Ca8YFe in No. 164
functional: r2SCAN
formation energy: 0.0 eV per atom